Calculated properties

| compound | space group | method | result | experimental value |
|---|---|---|---|---|
| rhombohedral AgF6K2Rh | R3 | r²SCAN | density 4.15 g/cm³; energy above competing phases 22 meV/atom; cohesive energy 3.74 eV/atom | - |
| orthorhombic BeCa2Sb2 | Ibam | r2SCAN+rVV10 | density 4.22 g/cm³; energy above competing phases -8 meV/atom; cohesive energy 3.66 eV/atom | - |
| tetragonal B2HgS4 | I-4 | r²SCAN | density 4.81 g/cm³; energy above competing phases 57 meV/atom; cohesive energy 3.89 eV/atom | - |
| rhombohedral BaSrTe2 | R-3m | GGA-PBE | density 4.87 g/cm³; energy above competing phases 6 meV/atom; cohesive energy 3.86 eV/atom | - |
| Ba5(S3)(HF2)2F6 | P1 | r2SCAN+rVV10 | density 4.27 g/cm³; energy above competing phases 53 meV/atom; cohesive energy 4.83 eV/atom | - |
| monoclinic K2O7Rb2V2 | C2/m | r²SCAN | density 3.27 g/cm³; energy above competing phases -3 meV/atom; cohesive energy 4.97 eV/atom | - |
| orthorhombic ClFeHO | Cmc2_1 | r²SCAN | density 3.44 g/cm³; energy above competing phases 54 meV/atom; cohesive energy 3.91 eV/atom | - |
| rhombohedral GdTe6Ti3 | R-3 | r²SCAN | density 6.18 g/cm³; energy above competing phases 54 meV/atom; cohesive energy 4.17 eV/atom; states at Fermi level 0.35 per eV per atom | - |
| orthorhombic CaF4Tl2 | Pbam | r²SCAN | density 6.53 g/cm³; energy above competing phases 50 meV/atom | - |
| cubic F6Hg2OZn2 | Fd-3m | r²SCAN | density 7.76 g/cm³; energy above competing phases -32 meV/atom; cohesive energy 3.06 eV/atom | - |
| rhombohedral BiPb3Rb3 | R3c | r²SCAN | density 5.51 g/cm³; energy above competing phases 43 meV/atom; cohesive energy 2.20 eV/atom | - |
| cubic Ba2O6SbTl | Fm-3m | r²SCAN | density 7.76 g/cm³; energy above competing phases 5 meV/atom; cohesive energy 4.68 eV/atom | - |
| Li3RuO4 | P2/c | r²SCAN | density 4.35 g/cm³; energy above competing phases -23 meV/atom; cohesive energy 4.61 eV/atom | - |
| monoclinic Hg13Li2Mn2O3 | P2/m | r²SCAN | density 10.99 g/cm³; cohesive energy 1.86 eV/atom; states at Fermi level 0.27 per eV per atom | - |
| cubic Ba2Bi3Rb2 | I2_13 | r²SCAN | density 5.55 g/cm³; energy above competing phases 180 meV/atom; cohesive energy 2.44 eV/atom; states at Fermi level 0.33 per eV per atom | - |
| tetragonal Pd2RhZr6 | I4/mcm | r²SCAN | density 7.96 g/cm³; energy above competing phases 14 meV/atom; cohesive energy 5.82 eV/atom; states at Fermi level 1.13 per eV per atom | - |
| rhombohedral AgF3Mn | R-3c | r2SCAN+U | density 5.40 g/cm³ | - |
| rhombohedral Ag8Al9Ce2 | R-3m | GGA-PBE | density 6.56 g/cm³; energy above competing phases -20 meV/atom; cohesive energy 3.40 eV/atom; states at Fermi level 0.89 per eV per atom | - |
| tetragonal AlInS4Si | I-4 | r²SCAN | density 2.76 g/cm³; cohesive energy 4.08 eV/atom | - |
| orthorhombic As2CdSi | C222 | r2SCAN+rVV10 | density 5.10 g/cm³; energy above competing phases 29 meV/atom; cohesive energy 3.23 eV/atom | As2CdSi (chalcopyrite, I-42d): density = 5.12 g/cm³ (298 K, X-ray) |
| monoclinic Cl6LiTi2 | C2 | r2SCAN+U+rVV10 | density 2.64 g/cm³; energy above competing phases 29 meV/atom | - |
| tetragonal I4MnSr | I4_1/a | r2SCAN+U+rVV10 | density 4.62 g/cm³; energy above competing phases 46 meV/atom | - |
| monoclinic Cl4LiRh | P2/c | r²SCAN | density 3.40 g/cm³; energy above competing phases 69 meV/atom; cohesive energy 3.24 eV/atom | - |
| orthorhombic Fe2PSi | Pmn2_1 | r²SCAN | density 6.13 g/cm³; energy above competing phases 50 meV/atom; cohesive energy 4.66 eV/atom; states at Fermi level 0.39 per eV per atom | - |